{"formula": "Ca1 Mg1 Sr1 Te3", "sg": "C2/c", "xc": "hybrid DFT (HSE06)", "mean distance between the tellurium site and the 6 closest atoms [angstrom]": 3.180}
{"formula": "Br2 H3 I1 Te3 Th3", "sg": "Cm", "xc": "r2SCAN+D3(BJ)", "mean distance between the tellurium site and the 6 closest atoms [angstrom]": 3.144}